DFT results

Within HSE, YZrCu2Al2 (P-6m2) is found to have an electronic density of states near the Fermi level (within about 0.2 eV) of 0.651 states/eV per atom, a Hill shear modulus of 59.30 GPa, a Hill-averaged Young's modulus of 146.5 GPa, a C11 of 188.0 GPa, a C12 of 51.20 GPa and a C13 of 57.93 GPa.
Within SCAN+rVV10, AgAl5 (P4/mmm) is found to have an electronic density of states near the Fermi level (within about 0.2 eV) of 0.352 states/eV per atom.
Ba2CoGa (R3m) was studied in GGA-PBEsol, where its electronic density of states near the Fermi level (within about 0.2 eV) equals 1.167 states/eV per atom.
Y2CuZnAs2O2 (P-4m2) (+2.4% biaxial strain in the (110) plane) was studied in vdW-DF3-opt2, where its electronic density of states near the Fermi level (within about 0.2 eV) equals 0.181 states/eV per atom.
α-TiCr2 (-0.5% axial strain in the [111] direction) was studied in GGA-PBEsol, where its electronic density of states near the Fermi level (within about 0.2 eV) equals 0.539 states/eV per atom, its E(ε) − E(0) equals 0.214 meV atom⁻¹ and its applied uniaxial stress (σ > 0 for tension) equals -1.076 GPa.
WNbCN (Pmma) (on the lattice of TaNbCN) was studied in r²SCAN+rVV10, where its electronic density of states near the Fermi level (within about 0.2 eV) equals 0.246 states/eV per atom.
Zr2Rh6B (Fm-3m) was studied in HSE, where its electronic density of states near the Fermi level (within about 0.2 eV) equals 0.496 states/eV per atom, its Hill shear modulus equals 114.3 GPa, its Hill-averaged Young's modulus equals 296.8 GPa, its C11 equals 381.0 GPa, its C12 equals 176.7 GPa and its C44 equals 123.3 GPa.
Within LAK, VW2Mo5 (I4/mmm) is found to have an electronic density of states near the Fermi level (within about 0.2 eV) of 0.441 states/eV per atom.